[HSE] TlIn2NpCl6 [C2/m, No. 12]: theoretical E_gap = 2.88 eV
[r2SCAN+U] K3Pu(PO4)2 [P21/m, No. 11]: minimum P–O interatomic distance = 1.52 angstrom, minimum Pu–O interatomic distance = 2.36 angstrom, minimum K–O interatomic distance = 2.65 angstrom
[r2SCAN+rVV10] Cs2CdPH [P21/m, No. 11]: electron effective mass along b = 0.47 m_e, effective mass of electrons at an angle of 18° to the normal of the ab plane = 0.62 m_e, electron m* at 18° relative to the a axis = 1.0 m_e
[HSE] Cs2HfCl8 [C2/m, No. 12]: theoretical minimum direct band gap = 4.16 eV, theoretical SOC-corrected band gap = 4.14 eV, theoretical spin-orbit-corrected direct band-gap energy = 4.16 eV
[r²SCAN] MgZr4Zn [P4/mmm, No. 123]: main component Vzz of the EFG tensor at Mg = -0.94 ×10²¹ V/m², Mg-site field-gradient asymmetry parameter = 0.00, Mg NQCC (absolute value) = 4.52 MHz, highest zero-field quadrupole resonance frequency of the Mg nuclei = 1.36 MHz, main component Vzz of the EFG tensor at Zn = -0.99 ×10²¹ V/m², Zn-site field-gradient asymmetry parameter = 0.00
[r2SCAN+rVV10] Li3AmBr6 [C2, No. 5]: site-projected magnetic moment of Am = 5.85 μB
[r2SCAN+rVV10] Cs5In(P2Se6)2 [P42/m, No. 84]: mean Cs Bader volume = 38.3 Å^3, mean In Bader volume = 16.9 Å^3, mean P Bader volume = 14.7 Å^3, mean Se Bader volume = 36.6 Å^3
[r2SCAN+U shifted to the HSE06 gap] SrMoAsO6 [P312, No. 149]: refractive index in the long-wavelength limit = 2.06, ε∞ = 4.25, RI at 589 nm = 2.18, Δn (long-wavelength limit) = 0.156, 589 nm birefringence = 0.262, direct-transition absorption onset at α = 1 × 10⁴ cm⁻¹ = 2.38 eV
[r2SCAN+U shifted to the HSE06 gap] YFe3(BO3)4 [P3121, No. 152]: refractive index in the long-wavelength limit = 1.92, ε∞ = 3.70, RI at 589 nm = 1.98, Δn (long-wavelength limit) = 0.079, 589 nm birefringence = 0.088, V-number = 22
[r²SCAN] Cu15Al4Ge [P4/mmm, No. 123]: wavelength at the reflectance minimum = 440 nm, R at the reflectance dip = 48 %
[r2SCAN+U+rVV10 shifted to the HSE06 gap] CsYVCl6 [P312, No. 149]: RI at 589 nm (polarization ⊥ c) = 1.68, c-axis refractive index at 589 nm = 1.66
[r2SCAN+rVV10] Rb2PdI6 [Fm-3m]: ΔEf = -0.88 eV/atom
[r²SCAN] Sc6Ir5Ge [Immm]: width of the hyperbolic region = 0.00 eV, mean imaginary dielectric constant ε₂ due to interband transitions at wavelengths of 800 to 2500 nm = 64
[r²SCAN] TiTa2V2B6 [Cmmm]: main component Vzz of the EFG tensor at Ti = 1.42 ×10²¹ V/m², Ti-site field-gradient asymmetry parameter = 0.32, Ti NQCC (absolute value) = 8.50 MHz, highest zero-field quadrupole resonance frequency of the Ti nuclei = 1.80 MHz, main component Vzz of the EFG tensor at Ta = 6.99 ×10²¹ V/m², Ta-site field-gradient asymmetry parameter = 0.16
[HSE] Cu2MnGaSe4 [I-4]: theoretical E_gap = 0.00 eV
[HSE] pyrite-type NiS2 [Pa-3, No. 205]: theoretical minimum direct band gap = 2.49 eV